Computed values

ScRhPt2 (P4/mmm), tantalum at the scandium position (Ta_Sc), 1-in-8 replacement / PBEsol+SOC (remark: doubtful: it includes the strain energy of another functional's geometry) / substitution energy E_sub 0.2 eV
(110) Ru2AuAl3 surface (P4/mmm), slab thickness = 4.3 Å / r²SCAN+SOC / average DOS within approximately ±0.2 eV of the Fermi level 0.733 states/eV per atom
(010) SrAuSbTe3 surface (P2_1/m), slab thickness = 11.0 Å / PBEsol / ionization energy 4.5 eV
Ni12AlAs3 (P4/mmm) / MACE-MPA-0 (machine-learned potential) / formation enthalpy -0.2 eV atom⁻¹
V3C2 (P4/mbm) / HSE06 / calculated band gap Eg 0.0 eV
Hf3Zr2C2N3 (C2/m), titanium at the zirconium position (Ti_Zr), 1-in-6 replacement / PBEsol / average DOS within approximately ±0.4 eV of the Fermi level 0.234 states/eV per atom
FeMn2Pd2Ni3 (P2/m) / PBEsol (remark: not the ground state) / bulk modulus B 180 GPa
Sc6Zn5Sn, (010) thin film, approximately 7 Å thick, {110} in cubic notation, with zirconium replacing the outermost scandium / r2SCAN / vacuum work function 3.9 eV
RuAl2 (I4/mmm), magnesium at the ruthenium position (Mg_Ru), 1-in-9 replacement / WC / calculated E_LUMO − E_HOMO 0.000 eV
BaNiO3 (barium nickel trioxide) (P6_3mc) / r²SCAN0 (remark: doubtful) / calculated largest gap near EF 4.356 eV / calculated E_LUMO − E_HOMO 4.356 eV
SrAg2SnS3Se (P1), neutral native sulfur interstitial (S_i), 32-atom supercell, referenced to the pure elements / PBEsol / formation enthalpy 0.9 eV
Ca2Pt4GaSi3 (C222) / PBEsol / average DOS within approximately ±0.4 eV of the Fermi level 0.489 states/eV per atom
W2N3 (ditungsten trinitride), carbon at the nitrogen position (C_N) (3-fold site) in a sheet, 1-in-21 replacement / PBEsol (remark: doubtful) / vacuum work function 7.0 eV
Zr6N6Te2S (P-31m) / HSE06 / formation enthalpy -1.6 eV atom⁻¹
Ru2NiB2 (P4/mbm), aluminum at the nickel position (Al_Ni), 1-in-8 replacement / HSE06 (remark: doubtful: it includes the strain energy of another functional's geometry) / substitution energy E_sub -0.8 eV
(010) La2In surface (Pnma), slab thickness = 11.1 Å / HSEsol / vacuum work function 3.2 eV